DFT results

Q: What does RPBE//rev-vdW-DF2 give for NH2NH adsorbed on the Rh(211) surface with 1.7 preadsorbed Cp ligands per nm² (in-plane cell area 1.78 nm²) (remark: the same calculation in rev-vdW-DF2 missed its lab check on clean surfaces; the search may have missed a lower arrangement of the layer; the clean surface was searched harder than the layer; the clean surface's cell may differ in width)?
A: The change in adsorption energy from the clean surface (positive if weaker) is 0.08 eV.

Task: estimate the r2SCAN+rVV10//rev-vdW-DF2 result for monatomic iodine adsorbed on the (0001) facet of Ru after adsorption of ethyl-Cp groups to an areal density of 1.9 nm⁻² (in-plane cell area 1.59 nm²) (remark: the same calculation in rev-vdW-DF2 missed its lab check on clean surfaces; the clean surface's cell may differ in width).
Answer: change in adsorption energy from the clean surface (positive if weaker) 0.12 eV

Q: What does optB88-vdW//rev-vdW-DF2 give for chd adsorbed on Ir(111) precovered with 1.9 (MeCp) per nm² (1.61 nm² cell, chd: 1,3-cyclohexadiene) (remark: the same calculation in rev-vdW-DF2 missed its lab check on clean surfaces; the clean surface's cell may differ in width)?
A: The change in adsorption energy from the clean surface (positive if weaker) is 0.27 eV.

Q: What does optB88-vdW//rev-vdW-DF2 give for atomic Cl adsorbed on Co/Si-terminated CoSi(100) precovered with 3.2 Me-amd per nm² (1.56 nm² cell, Me-amd: N,N'-dimethylacetamidinate) (remark: the same calculation in rev-vdW-DF2 missed its lab check on clean surfaces; the layer rearranges into a lower form than its reference; the clean surface's cell may differ in width)?
A: The change in adsorption energy from the clean surface (positive if weaker) is -0.25 eV.